Computed values

Within PET-OMAD-S (machine-learned potential), the (010) surface plane of WTiB₂ (Pmc2₁) (slab thickness = 13.4 Å) is found to have a surface energy γ of 4.0 J m-2.
The (101) surface plane of InCa₄Sb (P4/mmm) (slab thickness = 12.9 Å) was studied in PET-MAD-S 1.6 (machine-learned potential), where its surface energy γ equals 0.5 J m-2.
The (100) surface plane of TeSe₅ (C2) (slab thickness = 5.3 Å) was studied in GGA-PBEsol, where its surface energy γ equals 0.3 J m-2.
The (112̄0) surface plane of Al₃B₂As₅ (R3m) (slab thickness = 3.7 Å) was studied in HSE, where its surface energy γ equals 0.5 J m-2.
Within SevenNet-l3i5 (machine-learned potential), the (110) surface plane of GaIn₂Mg (I4̄m2) (slab thickness = 4.4 Å) is found to have a surface energy γ of 0.4 J m-2.
Within GGA-PBEsol, the (101̄0) surface plane of Sn₈Co (P6̄2m) (slab thickness = 20.8 Å) is found to have a surface energy γ of 0.4 J m-2.
Within HSE, the (101) surface of Cs2SeF4Cl2 (I4/m) (5.8 Å film) (remark: doubtful: it includes the strain energy of another functional's geometry) is found to have a surface energy γ of 0.1 J m-2.
The (010) surface plane of AlIn₂F₆ (C2/m) (slab thickness = 3.6 Å) was studied in SG4 (remark: doubtful: it includes the strain energy of another functional's geometry), where its surface energy γ equals 0.2 J m-2.
Within PET-OMat-S (machine-learned potential), the (111) surface plane of SnIn₃ (Pm3̄m) (slab thickness = 5.4 Å) is found to have a surface energy γ of 0.3 J m-2.
Within GGA-PBEsol, the (110) surface plane of Cu₅Ag (P4/mmm) (slab thickness = 5.6 Å) is found to have a surface energy γ of 1.6 J m-2.
The (110) surface plane of NbTi (I4/mmm) (slab thickness = 14.7 Å) was studied in HISS (remark: doubtful: it includes the strain energy of another functional's geometry), where its surface energy γ equals 2.0 J m-2.
Within HSE, the (101) surface plane of Au₂SiTe₄ (I4̄2m) (slab thickness = 10.4 Å) (remark: doubtful: it includes the strain energy of another functional's geometry) is found to have a surface energy γ of 0.2 J m-2.
The (001) surface of ZrRh8Sb2 (Immm) (18.2 Å film) was studied in HSEsol (remark: doubtful: it includes the strain energy of another functional's geometry), where its surface energy γ equals 2.1 J m-2.
Within MACE-MPA-0 (machine-learned potential), the (112̄0) surface plane of Ge₂SeTe (R3m) (slab thickness = 6.1 Å) is found to have a surface energy γ of 0.3 J m-2.
Within PET-OMat-S (machine-learned potential), the (110) surface of Ni8Cu (I4/mmm) (5.2 Å film) is found to have a surface energy γ of 2.5 J m-2.
Within HSE, the (100) surface plane of Ag₂KPSe₄ (I4̄2m) (slab thickness = 6.8 Å) is found to have a surface energy γ of 0.1 J m-2.